Calculated properties

With PET-OMAD-S (machine-learned potential), we obtain for hexagonal LaInGa (#194) an elastic constant C44 of 41.53 GPa, a Poisson's ratio (Hill average) of 0.284, a longitudinal speed of sound in a polycrystal of 3.560 km/s, a transverse speed of sound in a polycrystal of 1.954 km/s and an elastic Debye temperature of 221.7 K.

Calculations on tetragonal Co<sub>4</sub>Pt<sub>4</sub>Ni (#139) with EAM (force field) yield an elastic constant C44 of 88.72 GPa, a Poisson's ratio (Hill average) of 0.376, a longitudinal speed of sound in a polycrystal of 4.374 km/s, a transverse speed of sound in a polycrystal of 1.952 km/s and an elastic Debye temperature of 281.8 K.

With SevenNet-l3i5 (machine-learned potential), we obtain for hexagonal Ru<sub>2</sub>Te (#194) an elastic constant C44 of 53.99 GPa, a Poisson's ratio (Hill average) of 0.429, a longitudinal speed of sound in a polycrystal of 4.302 km/s, a transverse speed of sound in a polycrystal of 1.518 km/s and an elastic Debye temperature of 194.2 K.

With SevenNet-l3i5 (machine-learned potential), we obtain for trigonal Ca<sub>2</sub>Ni<sub>3</sub> (#164) an elastic constant C44 of 8.30 GPa and a Poisson's ratio (Hill average) of 0.314.

With SevenNet-l3i5 (machine-learned potential), we obtain for tetragonal Cd<sub>2</sub>AlO<sub>4</sub> (#139) an elastic constant C44 of 50.38 GPa, a Poisson's ratio (Hill average) of 0.355, a longitudinal speed of sound in a polycrystal of 5.847 km/s, a transverse speed of sound in a polycrystal of 2.769 km/s and an elastic Debye temperature of 409.1 K.

Calculations on tetragonal VIr<sub>4</sub>Pd<sub>3</sub> (#139) with PET-OMat-S (machine-learned potential) yield an elastic constant C44 of 149.0 GPa, a Poisson's ratio (Hill average) of 0.288, a longitudinal speed of sound in a polycrystal of 5.045 km/s, a transverse speed of sound in a polycrystal of 2.754 km/s and an elastic Debye temperature of 374.8 K.

Calculations on tetragonal CoPtPd<sub>2</sub> (#119) with PET-OMat-S (machine-learned potential) yield an elastic constant C44 of 92.18 GPa, a Poisson's ratio (Hill average) of 0.328, a longitudinal speed of sound in a polycrystal of 4.392 km/s, a transverse speed of sound in a polycrystal of 2.222 km/s and an elastic Debye temperature of 304.6 K.

Calculations on CuAu-ordered In<sub>0.5</sub>Ga<sub>0.5</sub>Sb with SevenNet-l3i5 (machine-learned potential) yield an elastic constant C44 of 17.41 GPa, a Poisson's ratio (Hill average) of 0.301, a Vickers hardness (empirical estimate) of 2.241 GPa, a longitudinal speed of sound in a polycrystal of 3.120 km/s, a transverse speed of sound in a polycrystal of 1.663 km/s and an elastic Debye temperature of 172.3 K.

With MACE-MPA-0 (machine-learned potential), we obtain for rhombohedral ScSiO (#166) an elastic constant C44 of 57.82 GPa, a Poisson's ratio (Hill average) of 0.228, a longitudinal speed of sound in a polycrystal of 6.268 km/s, a transverse speed of sound in a polycrystal of 3.720 km/s and an elastic Debye temperature of 498.8 K.

With DFT (PBEsol), we obtain for rhombohedral BeHg<sub>2</sub>Zn<sub>2</sub>Se<sub>5</sub> (#160) an elastic constant C44 of 19.43 GPa, a Poisson's ratio (Hill average) of 0.338, a longitudinal speed of sound in a polycrystal of 3.648 km/s, a transverse speed of sound in a polycrystal of 1.806 km/s and an elastic Debye temperature of 210.2 K.

With MACE-MPA-0 (machine-learned potential), we obtain for trigonal Hf<sub>3</sub>ZrN<sub>2</sub>Te<sub>2</sub> (#156) an elastic constant C44 of 95.63 GPa, a Poisson's ratio (Hill average) of 0.300, a longitudinal speed of sound in a polycrystal of 4.896 km/s, a transverse speed of sound in a polycrystal of 2.615 km/s and an elastic Debye temperature of 335.7 K.

With GAM, we obtain for tetragonal BaPbCl<sub>4</sub> (#123) an elastic constant C44 of -1.12 GPa.

Calculations on hexagonal Ba<sub>6</sub>AlSnSb (#174) with PET-OMat-S (machine-learned potential) yield an elastic constant C44 of 13.97 GPa, a Poisson's ratio (Hill average) of 0.285, a longitudinal speed of sound in a polycrystal of 2.772 km/s, a transverse speed of sound in a polycrystal of 1.520 km/s and an elastic Debye temperature of 142.4 K.

With DFT-LDA, we obtain for fluorite-type nickel disilicide an elastic constant C44 of 78.86 GPa, a Poisson's ratio (Hill average) of 0.352, a longitudinal speed of sound in a polycrystal of 6.923 km/s, a transverse speed of sound in a polycrystal of 3.305 km/s and an elastic Debye temperature of 473.4 K.

With PET-OMAD-S (machine-learned potential), we obtain for rhombohedral Sn<sub>2</sub>Si<sub>6</sub>C<sub>7</sub>Ge (#160) an elastic constant C44 of 83.77 GPa, a Poisson's ratio (Hill average) of 0.250, a Vickers hardness (empirical estimate) of 14.70 GPa, a longitudinal speed of sound in a polycrystal of 7.978 km/s, a transverse speed of sound in a polycrystal of 4.609 km/s and an elastic Debye temperature of 652.1 K.

With PET-OMAD-S (machine-learned potential), we obtain for trigonal CsGeBiI<sub>6</sub> (#149) an elastic constant C44 of 4.01 GPa, a Poisson's ratio (Hill average) of 0.354, a longitudinal speed of sound in a polycrystal of 1.684 km/s, a transverse speed of sound in a polycrystal of 0.800 km/s and an elastic Debye temperature of 73.23 K.

Calculations on tetragonal YRu<sub>2</sub>AsP (#107) with PET-OMat-S (machine-learned potential) yield an elastic constant C44 of 54.20 GPa, a Poisson's ratio (Hill average) of 0.278, a longitudinal speed of sound in a polycrystal of 5.486 km/s, a transverse speed of sound in a polycrystal of 3.042 km/s and an elastic Debye temperature of 394.3 K.

With MACE-MPA-0 (machine-learned potential), we obtain for Ta3Ir3Cu4 (P3m1) an elastic constant C44 of 39.89 GPa, a Poisson's ratio (Hill average) of 0.365, a longitudinal speed of sound in a polycrystal of 4.045 km/s, a transverse speed of sound in a polycrystal of 1.863 km/s and an elastic Debye temperature of 255.3 K.

Calculations on trigonal Cd<sub>4</sub>Zn<sub>2</sub>Se<sub>5</sub>Te (#156) with Stillinger-Weber (force field) yield an elastic constant C44 of 25.02 GPa, a Poisson's ratio (Hill average) of 0.287, a longitudinal speed of sound in a polycrystal of 4.082 km/s, a transverse speed of sound in a polycrystal of 2.232 km/s and an elastic Debye temperature of 247.6 K.

With EAM (force field), we obtain for Ti5Co4Cu (P4/mmm) an elastic constant C44 of 88.08 GPa and a Poisson's ratio (Hill average) of 0.387.

With SevenNet-0 (machine-learned potential), we obtain for rhombohedral Ru<sub>3</sub>NiSi<sub>4</sub> (#146) an elastic constant C44 of 27.59 GPa, a Poisson's ratio (Hill average) of 0.402, a longitudinal speed of sound in a polycrystal of 5.662 km/s, a transverse speed of sound in a polycrystal of 2.295 km/s and an elastic Debye temperature of 331.2 K.

Calculations on Y2Co4Si3P (P4mm) with PET-OMat-S (machine-learned potential) yield an elastic constant C44 of 109.5 GPa, a Poisson's ratio (Hill average) of 0.238, a longitudinal speed of sound in a polycrystal of 6.650 km/s, a transverse speed of sound in a polycrystal of 3.898 km/s and an elastic Debye temperature of 528.8 K.

With rigid-ion Morse (force field), we obtain for LN-type zinc metastannate an elastic constant C44 of 97.84 GPa, a Poisson's ratio (Hill average) of 0.270, a longitudinal speed of sound in a polycrystal of 6.665 km/s, a transverse speed of sound in a polycrystal of 3.741 km/s and an elastic Debye temperature of 556.8 K.

With r2SCAN meta-GGA, we obtain for FePd7 (Fm-3m) an elastic constant C44 of 87.01 GPa, a largest spin moment on one atom of 3.635 μB, an orbital moment of the most magnetic element of 0.065 μB, a Poisson's ratio (Hill average) of 0.346, a longitudinal speed of sound in a polycrystal of 4.882 km/s and a transverse speed of sound in a polycrystal of 2.366 km/s.

With DFT (PBEsol), we obtain for hexagonal CrAs<sub>2</sub> (chromium diarsenide) (#194) an elastic constant C44 of 61.36 GPa, a Poisson's ratio (Hill average) of 0.313, a longitudinal speed of sound in a polycrystal of 5.100 km/s, a transverse speed of sound in a polycrystal of 2.660 km/s and an elastic Debye temperature of 346.3 K.

With r2SCAN+D3(BJ), we obtain for rhombohedral BaPbI (#166) an elastic constant C44 of 9.04 GPa and a Poisson's ratio (Hill average) of 0.297.

Calculations on rhombohedral La<sub>2</sub>Co<sub>2</sub>Ge (#166) with MACE-MPA-0 (machine-learned potential) (remark: doubtful: the cell is unstable against strain in DFT) yield an elastic constant C44 of 11.93 GPa, a Poisson's ratio (Hill average) of 0.320, a longitudinal speed of sound in a polycrystal of 3.576 km/s, a transverse speed of sound in a polycrystal of 1.842 km/s and an elastic Debye temperature of 214.1 K.

Calculations on cubic V<sub>2</sub>CrMn (#225) with rev-vdW-DF2 yield an elastic constant C44 of 69.39 GPa, a Poisson's ratio (Hill average) of 0.323, a longitudinal speed of sound in a polycrystal of 7.155 km/s, a transverse speed of sound in a polycrystal of 3.658 km/s and an elastic Debye temperature of 535.2 K.

Calculations on L12 NiPt<sub>3</sub> with DFT (PBEsol) yield an elastic constant C44 of 121.9 GPa, a largest spin moment on one atom of 0.710 μB, a Poisson's ratio (Hill average) of 0.336, a longitudinal speed of sound in a polycrystal of 4.596 km/s, a transverse speed of sound in a polycrystal of 2.283 km/s and an elastic Debye temperature of 316.6 K.

With HSE06 hybrid DFT, we obtain for IrCo (Pm-3m) (on the lattice of IrAl) an elastic constant C44 of 183.1 GPa, a largest spin moment on one atom of 2.430 μB, a Poisson's ratio (Hill average) of 0.301, a longitudinal speed of sound in a polycrystal of 5.160 km/s, a transverse speed of sound in a polycrystal of 2.754 km/s and an elastic Debye temperature of 386.8 K.

Calculations on tetragonal Ni<sub>2</sub>CuIn (#123) with PET-OMat-S (machine-learned potential) yield an elastic constant C44 of 87.66 GPa, a Poisson's ratio (Hill average) of 0.308, a longitudinal speed of sound in a polycrystal of 4.932 km/s, a transverse speed of sound in a polycrystal of 2.595 km/s and an elastic Debye temperature of 364.7 K.

Calculations on tetragonal TaNi<sub>5</sub>Al<sub>4</sub> (#123) with MACE-MPA-0 (machine-learned potential) yield an elastic constant C44 of 112.3 GPa, a Poisson's ratio (Hill average) of 0.318, a longitudinal speed of sound in a polycrystal of 5.930 km/s, a transverse speed of sound in a polycrystal of 3.063 km/s and an elastic Debye temperature of 440.7 K.